Calculations on HfZr2Pt3Al3 in Amm2 with PET-MAD-S 1.6 (machine-learned potential) (remark: doubtful: it relaxed to a cell whose proportions differ from the given one's by over 8%) yield a formation energy from the elements of -1.1 eV atom⁻¹. With rVV10, we obtain for Hf3TiS4Se4 in Cm a formation energy from the elements of -1.4 eV atom⁻¹. Calculations on V8O in P42/mnm with LDA (remark: doubtful: it includes the strain energy of another functional's geometry) yield a formation energy from the elements of -0.6 eV atom⁻¹. With MACE-MPA-0 (machine-learned potential), we obtain for HfO2 in Pbcn a formation energy from the elements of -3.7 eV atom⁻¹. In the lab, HfO2 (phase not stated) shows a formation enthalpy of -271.5 kcal/mol (298 K). With HSE06, we obtain for YAu4Zn3 in R-3m (remark: doubtful: it includes the strain energy of another functional's geometry) a formation energy from the elements of -0.4 eV atom⁻¹. Calculations on TaHf2S4TeSe in Cm with HSE06+D3(BJ) yield a formation energy from the elements of -1.3 eV atom⁻¹. Calculations on V2Fe3Al in P4/mmm with PBEsol yield a formation energy from the elements of -0.3 eV atom⁻¹. With r2SCAN, we obtain for Cs2GeF2Cl4 in I4/mmm a formation energy from the elements of -2.1 eV atom⁻¹. Calculations on Zr2N2AtI in C2/c with PET-MAD-S 1.6+D3(BJ) (machine-learned potential) yield a formation energy from the elements of -1.7 eV atom⁻¹. Calculations on Pt4Cu2InGa in I4/mmm with HSE06 yield a formation energy from the elements of -0.6 eV atom⁻¹. With PET-OMAD-S (machine-learned potential), we obtain for Sr4Ag4TeS3Br4 in I4mm a formation energy from the elements of -1.2 eV atom⁻¹. Calculations on Cd2BiSbAs2O10 in P1 with PBEsol yield a formation energy from the elements of -1.4 eV atom⁻¹. Calculations on Hg3CdSeSTe2 in Pm with HSE06 (remark: doubtful: it includes the strain energy of another functional's geometry) yield a formation energy from the elements of -0.3 eV atom⁻¹. With r2SCAN+SOC, we obtain for Zr8Au in I4/mmm (remark: doubtful: it includes the strain energy of another functional's geometry) a formation energy from the elements of -0.1 eV atom⁻¹. With r2SCAN, we obtain for CsPbTlCl6 in P312 a formation energy from the elements of -1.4 eV atom⁻¹. Calculations on RuCo2Ni2Al5 in Amm2 with HSE06 (remark: doubtful: it includes the strain energy of another functional's geometry) yield a formation energy from the elements of -0.7 eV atom⁻¹. With PBEsol, we obtain for SrHg3 in P6_3/mmc a formation energy from the elements of -0.5 eV atom⁻¹. With rVV10, we obtain for PtTa2S6 in C2/m a formation energy from the elements of -1.0 eV atom⁻¹. Calculations on Zr2NiGe2 in C2/m with HSE06 (remark: doubtful: it includes the strain energy of another functional's geometry) yield a formation energy from the elements of -0.9 eV atom⁻¹. Calculations on Al2InGaTe2Se2 in Pm with rev-vdW-DF2 yield a formation energy from the elements of -0.5 eV atom⁻¹. With r2SCAN+D3(BJ), we obtain for La2Ag2O5 in C2/m a formation energy from the elements of -2.1 eV atom⁻¹. Calculations on Fe3N2 in Pnma with AM05 (remark: doubtful: it includes the strain energy of another functional's geometry) yield a formation energy from the elements of -0.1 eV atom⁻¹. Calculations on Y2ZnAl in P4/mmm with HSE06 (remark: doubtful: it includes the strain energy of another functional's geometry) yield a formation energy from the elements of -0.5 eV atom⁻¹. Calculations on Cu4In4Te3SeS4 in P1 with r2SCAN yield a formation energy from the elements of -0.5 eV atom⁻¹.